Simulation summary

| compound | symmetry | case | observed | functional | remark | result |
|---|---|---|---|---|---|---|
| Al3P2Sb | Imm2 | - | - | HSE06 hybrid DFT | - | atomic volume 23.1 Å³/atom |
| triclinic Cu₃Nb₂O₈ | #2 | (001) face, 11.5 Å film | - | HSE06 hybrid DFT | not the ground state | maximum site-projected spin moment 0.757 Bohr magnetons |
| orthorhombic BaPdS₂ | #63 | (110) face, 5.7 Å film | - | HSE06 hybrid DFT | - | EA 2.44 eV |
| tetragonal CaLa₂Pd₂ | #127 | neutral calcium self-interstitial (Caᵢ), 30-atom cell | - | TM | - | density of electronic states g(E) within roughly 0.4 eV on either side of the Fermi level 0.883 states/eV per atom |
| HgZnS2 | Pmc21 | (010) surface, 20.7 Å film | - | HSE06 hybrid DFT | - | ionization potential 6.30 eV |
| hexagonal TaSnSe₂ | #194 | (112̄0) face, 8.5 Å film | - | v2-sregTM | - | workfunction 4.32 eV |
| monoclinic KNdW₂O₈ | #12 | - | - | OFR2 | - | maximum site-projected spin moment 2.230 Bohr magnetons |
| orthorhombic RbUCuS₃ | #63 | zinc on the copper site (ZnCu), 1 in 6 | - | DFT (PBEsol) | - | a 3.905 Å; unit-cell edge length b 14.51 Å; c 10.16 Å; ⟨d_NN⟩ (dopant site, 4-fold coordination) 2.341 Å; volumetric strain based on volume per atom 0.923 % |
| monoclinic Zr₅S₈ | #12 | neutral zirconium-site vacancy (VZr) (site 2 of 3), 26-atom cell | - | WC | - | density of electronic states g(E) within roughly 0.4 eV on either side of the Fermi level 0.337 states/eV per atom |
| trigonal AuSnAs | #156 | bismuth on the tin site (BiSn), 1 in 9 | - | DFT (PBEsol) | - | energy of substitution 0.27 eV |
| tetragonal Pd₅AuIn₂ | #139 | - | - | DFT (PBEsol) | doubtful | density of electronic states g(E) within roughly 0.4 eV on either side of the Fermi level 0.529 states/eV per atom |
| trigonal KGeVCl₆ | #149 | neutral potassium self-interstitial (Kᵢ), 27-atom cell, from the pure elements | - | r2SCAN+D3(BJ)-ATM | - | energy of formation -2.83 eV |
| monoclinic Sc₂CrF₈ | #12 | (110) face, 15.3 Å film | - | r2SCAN+rVV10 | - | ionization potential 5.50 eV |
| In₃GaTe₄ | - | freestanding sheet | - | DFT (PBEsol) | doubtful | ionization potential 5.48 eV |
| cubic PdAl | #198 | iron on the aluminum site (FeAl), 1 in 16 | - | r2SCAN meta-GGA | - | density of electronic states g(E) within roughly 0.4 eV on either side of the Fermi level 0.286 states/eV per atom; spin polarization ratio near the Fermi energy 1.52 %; total magnetization of the cell 3.932 Bohr magnetons; maximum site-projected spin moment 3.491 Bohr magnetons |
| monoclinic Ba₃SrHf₂Se₈ | #6 | - | - | MACE-MPA-0+D3(BJ) (machine-learned potential) | doubtful: the cell and its end members may not have kept one structure | mixing energy relative to Ba₂HfSe₄ and Sr₂HfSe₄ in the P21/m structure 0.853 meV atom⁻¹ |
| D022 TaAl₃ | - | - | - | r2SCAN+SOC | - | density of electronic states g(E) within roughly 0.4 eV on either side of the Fermi level 0.158 states/eV per atom |
| tetragonal KLiZnTe₂ | #119 | - | - | HSE06 hybrid DFT | - | calculated minimum direct energy gap 2.447 eV |
| orthorhombic La₂Cu₂O₅ | #55 | (100) face, 10.8 Å film | - | HSE03 | doubtful: it includes the strain energy of another functional's geometry | specific surface energy 1.40 J/m² |
| PtSi | I4/mcm | - | PtSi (Pnma): density 12.4 g/cm³ (300 K) | r2SCAN meta-GGA | - | a 8.233 Å; c 4.630 Å; density 9.448 g/cm3; mean nearest-neighbor separation 2.425 Å; shortest interatomic distance 2.425 Å |
| La3Fe2Sn7 | P2/m | Y substituting for La (next to 4 Fe and 10 Sn), 1 in 6 | - | PET-OMat-S (machine-learned potential) | - | energy of substitution 0.56 eV |
| tetragonal Ti₄Nb₄Ir | #139 | (110) face, 13.6 Å film | - | r2SCAN+SOC | - | density of electronic states g(E) within roughly 0.2 eV on either side of the Fermi level 1.270 states/eV per atom |
| TiAuCuIn | F-43m | - | - | MACE-MPA-0 (machine-learned potential) | - | G_VRH 32.81 GPa; VRH-averaged elastic modulus E 90.20 GPa; C11 131.7 GPa; C12 114.1 GPa; C44 72.33 GPa; ν_H 0.375 |
| Ir3CuZn4 | I4/mmm | - | - | r2SCAN+SOC | - | density of electronic states g(E) within roughly 0.4 eV on either side of the Fermi level 0.418 states/eV per atom |